DFT results

Ba2HFBr2 (P-4m2), Se substituting for Br, 1 in 8 by DFT (r2SCAN) → unit cell dimension a 4.535 Å, unit-cell parameter c 7.424 Å, average of the 9 shortest interatomic distances from the doping site 3.355 Å, atomic volume change ΔΩ/Ω0 0.320 %
TiVMo2O6 (R3), Nb substituting for Ti, 1 in 4 by DFT (r2SCAN) (remark: doubtful: the cells may differ in a second way, such as a distortion that only some of them made, so their differences needn't come from the stated change) → unit cell dimension a 4.969 Å, unit-cell parameter c 15.05 Å, average of the 6 shortest interatomic distances from the doping site 2.117 Å, atomic volume change ΔΩ/Ω0 -0.064 %
ZrMnGe2 (P4/nmm), Zn_Mn, substitution level 1/8 by DFT (r2SCAN) → unit cell dimension a 3.813 Å, unit-cell parameter c 9.579 Å, average of the 8 shortest interatomic distances from the doping site 2.642 Å
Ti5Zn4Al (P4/mmm) by DFT (r2SCAN) → unit cell dimension a 2.815 Å, unit-cell parameter c 19.59 Å, volumetric mass density 5.648 g/cc, mean nearest-neighbour distance 2.778 Å, min. internuclear distance 2.774 Å
Sc2Bi3SbTe9 (Cm), Zr_Bi (site 1 of 3), x_Zr = 11.1% by r2SCAN+D3(BJ) → unit cell dimension a 20.88 Å, b lattice parameter 4.261 Å, unit-cell parameter c 14.35 Å, average of the 6 shortest interatomic distances from the doping site 2.972 Å, atomic volume change ΔΩ/Ω0 -0.530 %
Sr2Ca3Pd2 (P-1) by DFT (r2SCAN) → unit cell dimension a 4.190 Å, b lattice parameter 6.815 Å, unit-cell parameter c 9.285 Å, volumetric mass density 3.684 g/cc, mean nearest-neighbour distance 3.033 Å, Pd–neighbour distance averaged over the 9 closest atoms 3.305 Å
Fe4Pt3Ni5 (Pm) by DFT (PBEsol) → unit cell dimension a 5.155 Å, b lattice parameter 3.629 Å, unit-cell parameter c 8.139 Å
Ga2Te5 (I4/m), Hg substituting for Ga, 1 in 16 by DFT (r2SCAN) → unit cell dimension a 8.117 Å, unit-cell parameter c 6.971 Å, average of the 4 shortest interatomic distances from the doping site 2.835 Å, atomic volume change ΔΩ/Ω0 -0.021 %
B4PAs2Sb (Pmm2), Si_P, substitution level 1/8 by DFT (r2SCAN) → unit cell dimension a 3.417 Å, b lattice parameter 3.419 Å, unit-cell parameter c 9.725 Å, average of the 4 shortest interatomic distances from the doping site 2.068 Å, atomic volume change ΔΩ/Ω0 0.196 %
RuCo4Ni3 (Pmmm) by DFT (PBEsol) → unit cell dimension a 3.514 Å, b lattice parameter 3.532 Å, unit-cell parameter c 6.937 Å
Au3Ag4In2 (C2/m) by DFT (r2SCAN) → unit cell dimension a 9.611 Å, b lattice parameter 4.149 Å, unit-cell parameter c 8.878 Å, volumetric mass density 12.65 g/cc, mean nearest-neighbour distance 2.891 Å, angle between the a and c axes of the conventional cell 111.8 °
Ni3Si4 (P-1) by DFT (r2SCAN) → unit cell dimension a 3.611 Å, b lattice parameter 4.638 Å, unit-cell parameter c 5.683 Å